Simulation summary

crystal	space group	system	experiment	functional	remark	result
TaPd	No. 129	Ca_{Pd} center, 1 in 16	-	r²SCAN+SOC	doubtful: it includes the strain energy of another functional's geometry	substitution energy 3.16 eV
Hf6C5O	No. 12	-	-	HSEsol	-	density of states within about 0.4 eV of the Fermi level 0.160 states/eV per atom
CoCuAl	No. 156	-	-	GGA-PBEsol	-	bulk modulus 151 GPa
Lu2O3	No. 167	-	Lu2O3 (cubic, Ia-3): formation enthalpy = -1878.2 kJ/mol (298 K)	r²SCAN+D3(BJ)	-	formation energy -3.87 eV per atom